First-principles data

Task: estimate the DFT-PBE result for the (001) face of HfSnO₄ (P2₁/c) (slab thickness = 5.4 Å).
Answer: ionization energy 6.85 eV

Q: What does PBE+D3 give for a free-standing 2D crystal of Sn₂ZnO₃ (P2₁/m) (1L)?
A: The ionization energy is 5.15 eV.

Task: estimate the HSE06@PBE result for the (001) face of scheelite-type yttrium arsenate (slab thickness = 5.6 Å).
Answer: ionization energy 8.71 eV

Q: What does DFT-PBE give for the (010) surface of GaAl5P2As4 (Cm) (6.0 Å film)?
A: The ionization energy is 5.32 eV.

Q: What does HSE06@PBE give for the (010) face of Al₃As₂Sb (Imm2) (slab thickness = 18.8 Å)?
A: The ionization energy is 5.21 eV.

Q: What does DFT-PBEsol give for the (112̄0) face of PbSnSeTe (R3m) (slab thickness = 6.7 Å)?
A: The ionization energy is 4.55 eV.

Task: estimate the DFT-PBE result for the (0001) face of quartz (silica) (P3₂21) (slab thickness = 7.3 Å).
Answer: ionization energy 8.58 eV
As measured, SiO2 (amorphous) has an ionisation energy of 9.4 eV.

Q: What does rev-vdW-DF2 give for a free-standing 2D crystal of In₂Sb₆Se₆Te₅S?
A: The ionization energy is 5.42 eV.